DFT results

- monoclinic GeAs₂Se₄ (No. 8): HSE06 calculated VBM–CBM gap 0.74 eV
- tetragonal PbMg₇Cd₄Zn₄S₁₆ (No. 82), spin polarisation off: r2SCANh calculated VBM–CBM gap 1.99 eV
- PmS2 (P21/c), start: r²SCAN: GW (G0W0@r2SCAN) (remark: 4f levels left out) calculated VBM–CBM gap 1.41 eV
- tetragonal Cd₄BeTe₅ (No. 82): G0W0 with spin-orbit coupling calculated VBM–CBM gap 1.90 eV
- D022 NbPd₃ (No. 139): r²SCAN calculated VBM–CBM gap 0.00 eV
- triclinic BeFe₈Ga₇Te₈O₄₈ (No. 1): HSE06 calculated VBM–CBM gap 2.06 eV
- rhombohedral Ta₆Ni₇ (No. 166): r²SCAN calculated VBM–CBM gap 0.00 eV
- CdZnSb2 (P212121): r2SCAN+rVV10 calculated VBM–CBM gap 0.25 eV
- Rb2Ti2O5 (C2/m): r2SCAN+U calculated VBM–CBM gap 4.10 eV
- orthorhombic ordered Sc₀.₅Al₀.₅N (No. 26): r²SCAN calculated VBM–CBM gap 3.42 eV
- orthorhombic Mo₇ReS₁₆ (No. 38): HSE06 calculated VBM–CBM gap 0.50 eV
- orthorhombic Li₂PbI₄ (No. 65): HSE06 calculated VBM–CBM gap 3.52 eV
- triclinic BiZrO₄ (No. 2): HSE06 calculated VBM–CBM gap 2.11 eV
- TmBiO3 (Ibca): r²SCAN (remark: 4f levels left out) calculated VBM–CBM gap 2.64 eV
- orthorhombic Tl₂Cu₂SnTe₄ (No. 42): r2SCANh calculated VBM–CBM gap 0.86 eV
- rhombohedral Sr₃Ga₂O₆ (No. 148): PBE0 calculated VBM–CBM gap 5.18 eV
- MgInCrS4 (Imma): HSE06 calculated VBM–CBM gap 2.49 eV
- monoclinic Pb₂₃TiSn₈Te₃₂ (No. 8): HSE06 calculated VBM–CBM gap 0.34 eV
- hexagonal InZr₄N₃ (No. 194): HSE06 calculated VBM–CBM gap 0.00 eV
- tetragonal GaAs (gallium arsenide) (No. 139): r2SCAN+rVV10 calculated VBM–CBM gap 0.00 eV; vs observed: GaAs (cubic, F-43m): band gap = 1.42 eV (direct)
- trigonal MoAlGe (No. 153): r²SCAN calculated VBM–CBM gap 0.00 eV
- tetragonal Ag₂CuPSe₄ (No. 82): r2SCANh calculated VBM–CBM gap 1.32 eV
- cubic Sr₆GeO₈ (No. 225): HSE06 calculated VBM–CBM gap 3.18 eV
- rhombohedral Hg₂NiTeO₆ (No. 148): HSE06 calculated VBM–CBM gap 1.81 eV